RPBE ΔSCF on r2SCAN+rVV10 geometries gives a C atom (bonded to H and 2 C; one of 5 alike) of intact adsorbed PhSH on p(2×1)-O/Mo(110) (0.5 ML, threefold hollow) (surface coverage 0.89 nm⁻²) (remark: its lab check passed, but had no case like this) a C 1s binding energy (referenced to the Fermi level, calibrated to one measured line) of 284.38 eV. DFT-PBEsol predicts that perovskite CaTiO3 with 1 Al_Ti and 1 Ta_Ti substitutions in 8 formula units (lowest arrangement found, stress-free, space group P-1, pseudocubic axes a ≤ b ≤ c, single domain at 0 K and fixed strain) (remark: the same calculation in r2SCAN+rVV10 missed its lab check; a very soft mode makes the permittivity uncertain along one axis; functionals disagree over twofold along one direction; r2SCAN+rVV10 overestimates undoped CaTiO3's permittivity) has a lowest eigenvalue of ε(0) of 163, a second-largest principal static dielectric constant of 313 and a maximum principal static relative permittivity of 379. RPBE gives C segregant at the Σ11 (113)[1-10] STGB in fcc Rh (one segregated atom for every 0.84 nm² of boundary) (remark: only its sign in r2SCAN was checked against measurements) a change in Griffith work of interfacial separation per solute atom (Rice-Wang, negative if embrittling), solute at the energetically preferred site on either fracture surface of -0.75 eV. ωB97M-V/SMD//B3LYP-D4 with no outer waters predicts that the aqueous conversion of [Cu(C3H4N2)2(H2O)4]²⁺ (octahedral, doublet, ligand bound by 2 ring N, protonated at ring N ×2) to [Cu(C3H4N2)2(H2O)3]²⁺ (square pyramidal, doublet, ligand bound by 2 ring N, protonated at ring N ×2) (balanced by liquid water; ligand, in any protonation state: pyrazole) (remark: not checked against measurements) has a standard Gibbs free energy change at 25 °C of 2.0 kJ/mol.